r2SCAN run on Mg (Fm3̄m, no. 225) finished: magnetic moment = 0.0 μB/atom
r2SCAN run on Ga₃Co₂MnGe₂ (R3̄m, no. 166) (remark: the magnetic order is undecided) finished: magnetic moment = 0.0 μB/atom
r2SCAN+U run on CuMgV2O6 (C2) (remark: the magnetic order is undecided) finished: magnetic moment = 0.1 μB/atom
r2SCAN run on Al₂ZnSiO₆ (Imma, no. 74) finished: magnetic moment = 0.0 μB/atom
r2SCAN+U run on VNb₂O₅ (Cc, no. 9) finished: magnetic moment = 0.0 μB/atom
r2SCAN run on Zn₂GeO₃ (P2₁2₁2₁, no. 19) finished: magnetic moment = 0.0 μB/atom
r2SCAN+rVV10 run on Nb₂ZrO₇ (P2/c, no. 13) finished: magnetic moment = 0.0 μB/atom
r2SCAN run on Cr₂MgSi₂ (I4/mmm, no. 139) finished: magnetic moment = 0.0 μB/atom
r2SCAN run on CuLa₃O₄N (C2/m, no. 12) finished: magnetic moment = 0.0 μB/atom
r2SCAN+rVV10 run on La2CoSb3 (P-1) (remark: the magnetic order is undecided) finished: magnetic moment = 0.3 μB/atom
rev-vdW-DF2 run on BeBrF (Pbcm, no. 57) finished: magnetic moment = 0.0 μB/atom
r2SCAN run on Zn₂KPo₂ (P1̄, no. 2) finished: magnetic moment = 0.0 μB/atom
r2SCAN+rVV10 run on GeIrF₈ (P3̄1m, no. 162) finished: magnetic moment = 0.0 μB/atom
r2SCAN run on VZr₂SrN₅ (P6₃/mmc, no. 194) finished: magnetic moment = 0.0 μB/atom
r2SCAN run on PtPd₂Co₂Fe (Cmmm, no. 65) finished: magnetic moment = 1.4 μB/atom
r2SCAN run on AlNiFeTi (F4̄3m, no. 216) finished: magnetic moment = 0.0 μB/atom